formula, symmetry, case, method, remark, result, expt.
tetragonal lanthanum vanadate, #141, "Al_{V}, 1/8 substitution", r2SCAN meta-GGA, doubtful, ΔE_sub 5.08 eV, -
pyrite-type tin dioxide, #205, "Si_{O}, dopant: Si, 3.12%", HSE06 hybrid DFT, -, lattice parameter a 5.154 angstrom; ⟨d⟩ from the doped site to its 3 NNs 2.187 angstrom; per-atom volume change ΔV/V_0 4.042 %, -
Y3Rh2NiIn3, #189, "(10-10) surface, 19.3 Å thick", DFT-LDA, doubtful: it includes the strain energy of another functional's geometry, surface energy γ 1.67 J/m², -
CdZn3S3Se, #38, "neutral Li_{i}, 32-atom cell, chemical potentials of the pure elements", PET-MAD-S 1.6 (machine-learned potential), -, formation energy E_f -0.56 eV, -
orthorhombic LaTiO3, Pnma, "Br substituting for O (4-fold site), 1 in 24", r2SCAN meta-GGA, -, lattice parameter a 5.600 angstrom; unit cell dimension b 8.175 angstrom; unit cell dimension c 5.592 angstrom; ⟨d⟩ from the doped site to its 2 NNs 2.412 angstrom; per-atom volume change ΔV/V_0 4.200 %, -
YPd6Ga4, #187, -, AM05, -, electronic density of states near the Fermi level (within about 0.4 eV) 0.410 states/eV per atom, -
TaNb2, #65, "(0 1 0) surface, 13.9 Å thick", HSE06 hybrid DFT, -, electron work function 4.77 eV, -
YCoGa, #189, "(10-10) surface, 17.9 Å thick", GGA-PBEsol, -, electronic density of states near the Fermi level (within about 0.2 eV) 0.817 states/eV per atom, -
Ga3N2P, #44, "(1 0 0) surface, 8.5 Å thick", HSE06 hybrid DFT, -, surface energy γ 0.99 J/m², -
FeC6Sn2N6, P-3, "sheet, 1 layer", PBEsol+DMFT, -, highest long-lived on-site d-electron moment in the paramagnetic (PM) phase 0.054 μB; maximum short-time (τ = 0) d-shell moment 1.434 μB, -
Ir2PtCo3, #123, -, GGA-PBEsol, -, B_0 284 GPa, -
DyAl3, -, "film, in (111) orientation,, ≈7 Å thick, Dy → La substitution at the outermost Dy sites", GGA-PBEsol, doubtful, spin polarisation in the vicinity of the Fermi level -38.71 %, -
rocksalt potassium iodide, -, -, r2SCAN meta-GGA, -, B_0 12 GPa, "bulk modulus = 11.7 GPa (rocksalt, 293 K)"
RbZnP, P-6m2, "(11-20) surface, 8.1 Å film", SG4, doubtful: it includes the strain energy of another functional's geometry, surface energy γ 0.43 J/m², -
Cu6Zn5Ge, #10, "neutral V_{Cu} (next to 4 Cu, 1 Ge and 7 Zn), 24-atom cell, chemical potentials of the pure elements", HSE06 hybrid DFT, doubtful: it includes the strain energy of another functional's geometry, formation energy E_f 0.44 eV, -
CuAl2-type Ta2Ni, I4/mcm, "In substituting for Ni, 1 in 8", r2SCAN meta-GGA, -, ΔE_sub 2.23 eV, -
IrZn8, #139, -, PET-MAD-S 1.6 (machine-learned potential), -, lowest zone-centre optic mode frequency (negative when imaginary) 77.00 cm^-1, -
W6Fe7, #166, "(10-11) surface, 4.0 Å thick", GGA-PBEsol, -, calculated band-gap energy 0.00 eV, -
Sr3Pd3Ga2Sn, #38, -, DFT-LDA, "doubtful: the cells may differ in a second way, such as a distortion that only some of them made, so their differences needn't come from the stated change", electronic density of states near the Fermi level (within about 0.4 eV) 0.486 states/eV per atom, -
ZrSc3N4, Pm-3m, -, GGA-PBEsol, -, electronic density of states near the Fermi level (within about 0.4 eV) 0.148 states/eV per atom, -
Ru2CoNi2Al3, #160, "neutral V_{Co}, 32 atoms/cell", r2SCAN+rVV10, -, electronic density of states near the Fermi level (within about 0.4 eV) 0.466 states/eV per atom; spin polarisation in the vicinity of the Fermi level -33.13 %; total spin moment m_s of the cell 10.28 μB; maximum site-projected spin moment 2.232 μB, -
RhGaSe3, #11, "2D sheet, 2-layer stack", r2SCAN+D3(BJ), -, ionization energy 5.74 eV, -
silver tellurite, #14, "(0 0 1) surface, 10.8 Å thick", GGA-PBEsol, -, calculated minimum vertical band gap 1.593 eV, -
MgS2, #205, -, TM, -, calculated minimum vertical band gap 2.891 eV, -
chromium aluminum carbide, #160, "(11-20) surface, 7.0 Å thick", GGA-PBEsol, -, electron work function 4.09 eV, -
AgCuAu2Sn2, #71, "(0 0 1) surface, 13.5 Å thick", LDA (VWN), doubtful: it includes the strain energy of another functional's geometry, surface energy γ 0.92 J/m², -
BaSrPt, #156, "(11-20) surface, 8.8 Å thick", HSE03, doubtful: it includes the strain energy of another functional's geometry, surface energy γ 0.51 J/m², -
ZrRuCoGa, #216, "neutral V_{Ga}, 32-atom cell, chemical potentials of the pure elements", r2SCAN meta-GGA, -, formation energy E_f 4.51 eV, -
Cd3ZnS3Se, #38, "Hg_{Cd} (next to 2 S and 2 Se), 1/12 substitution", DFT-LDA, doubtful: it includes the strain energy of another functional's geometry, ΔE_sub 0.67 eV, -
InGa3AlP4Sb, #6, -, r2SCAN meta-GGA, -, average bond length from In to its 4 closest atoms 2.567 angstrom; average bond length from Ga to its 4 closest atoms 2.445 angstrom, -
TaFe2Pt, #119, -, optB88-vdW, -, calculated band-gap energy 0.00 eV, -
Zr5InPb3, #193, "Sc_{Zr} (7-fold site), 1/20 substitution", r2SCAN meta-GGA, -, ΔE_sub -0.20 eV, -